{"compound": "Zr3TiPd12", "space_group": "P-3m1", "method": "HSE03", "N(E) within ~0.4 eV of EF [states/eV per atom]": 0.209}
{"compound": "FeCoCd", "space_group": "P3m1", "method": "DFT (PBEsol)", "density [g cm⁻³]": 9.321, "average distance from each atom to its closest neighbor [angstrom]": 2.541, "a-axis lattice constant [angstrom]": 4.215, "c-axis length [angstrom]": 5.262, "mean bond length between the Cd site and its 14 nearest neighbours [angstrom]": 2.777}
{"compound": "LuAuSi", "space_group": "P6̄m2", "system": "+1.5% uniaxial strain along [0001]", "method": "HSE06 hybrid DFT", "calculated band-gap energy [eV]": 0.00}
{"compound": "TaW₂Ga", "space_group": "Ama2", "method": "r2SCAN meta-GGA", "N(E) within ~0.2 eV of EF [states/eV per atom]": 0.370}
{"compound": "VO₂", "space_group": "Cmcm", "system": "+0.75% biaxial strain in the (001) plane", "method": "r2SCAN meta-GGA", "remark": "doubtful: the run may have ended in a false, metastable or unconverged electronic or spin state", "c-axis length [angstrom]": 6.101, "density [g cm⁻³]": 3.829, "average distance from each atom to its closest neighbor [angstrom]": 1.764, "shortest V nearest-neighbour distance [angstrom]": 1.677, "distance from vanadium to the furthest atom in its first coordination sphere [angstrom]": 2.029, "strain perpendicular to the (001) plane [%]": -1.121, "lab value": "unstrained VO2 (P21/c): density 4.65 g/cm³ (specific gravity)"}
{"compound": "ordered Mg₀.₂₅Cd₀.₇₅Se₀.₇₅Te₀.₂₅", "space_group": "Pmm2", "system": "-1% biaxial strain in the (001) plane", "method": "r2SCAN meta-GGA", "remark": "doubtful: the average over energy may be far from the value at the Fermi level itself, and can even change the other way", "N(E) within ~0.2 eV of EF [states/eV per atom]": 0.091}
{"compound": "Ta₂MoRu₈Ni", "space_group": "P3m1", "system": "on the lattice of Ta2MoCo8Ni", "method": "SOGGA", "N(E) within ~0.4 eV of EF [states/eV per atom]": 0.900}
{"compound": "C₂H₃AgClN", "space_group": "P2₁/m", "method": "PBEsol+D3", "remark": "doubtful: it includes the strain energy of another functional's geometry", "E_f [eV per atom]": -0.05}
{"compound": "Ba₂RuMgN", "space_group": "P4/mmm", "method": "DFT (PBEsol)", "remark": "without LO-TO splitting", "highest optical phonon frequency at Γ [cm⁻¹]": 644}
{"compound": "CaMgAg₃AuIn₂", "space_group": "Cm", "method": "SevenNet-0 (machine-learned potential)", "volume per atom [Å^3/atom]": 20.9}
{"compound": "Fe₄Co₃Ni", "space_group": "I4/mmm", "system": "on the lattice of Fe4Co3Pt", "method": "DFT (PBEsol)", "average distance from each atom to its closest neighbor [angstrom]": 2.471, "mean bond length between the Ni site and its 12 nearest neighbours [angstrom]": 2.573}
{"compound": "CO₂", "space_group": "Pbcn", "method": "rVV10", "electron effective mass [m0]": 0.71}
{"compound": "Ru8Si", "space_group": "I4/mmm", "system": "+2.4% uniaxial strain along [110]", "method": "DFT (PBEsol)", "volume per atom [Å^3/atom]": 13.4}
{"compound": "Cd₅Zn₂Se₃Te₄", "space_group": "R3m", "method": "DFT (PBEsol)", "remark": "without LO-TO splitting", "highest optical phonon frequency at Γ [cm⁻¹]": 219}
{"compound": "NaCd₂InS₄", "space_group": "Cm", "system": "on the lattice of AgCd2InS4", "method": "HSE06 hybrid DFT", "calculated band-gap energy [eV]": 2.38}
{"compound": "Na₃CrH₆", "space_group": "C2/m", "method": "HSE06 hybrid DFT", "remark": "doubtful", "hole effective mass mh* harmonically averaged over directions [m0]": 1.490}
{"compound": "InSnCrCl₆", "space_group": "P3", "method": "HSE06 hybrid DFT", "calculated band-gap energy [eV]": 2.74}
{"compound": "HfTaMo₂Ge₂", "space_group": "P4mm", "method": "PET-OMAD-S (machine-learned potential)", "remark": "without LO-TO splitting", "highest optical phonon frequency at Γ [cm⁻¹]": 264}
{"compound": "C₆H₅ClN₂", "space_group": "P1̄", "method": "DD-RSH-CAM", "calculated lowest direct band-gap energy E_dir [eV]": 5.415}
{"compound": "MgAu₂In", "space_group": "Fm3̄m", "method": "r2SCAN meta-GGA", "density [g cm⁻³]": 11.87, "average distance from each atom to its closest neighbor [angstrom]": 2.893, "a-axis lattice constant [angstrom]": 6.681, "mean bond length between the In site and its 8 nearest neighbours [angstrom]": 2.893}
{"compound": "Mn₂SbN", "space_group": "P6̄m2", "method": "SevenNet-0 (machine-learned potential)", "remark": "not the ground state", "E_f [eV per atom]": 0.12}
{"compound": "K₂AcBiTe₄", "space_group": "P2/m", "method": "LAK", "remark": "doubtful: it includes the strain energy of another functional's geometry", "E_f [eV per atom]": -1.15}
{"compound": "Ta2VMo5", "space_group": "I4/mmm", "method": "MS-PBEl", "E_f [eV per atom]": -0.15}
{"compound": "CaZnAsI", "space_group": "R3̄m", "method": "MACE-MPA-0+D3(BJ) (machine-learned potential)", "E_f [eV per atom]": -1.13}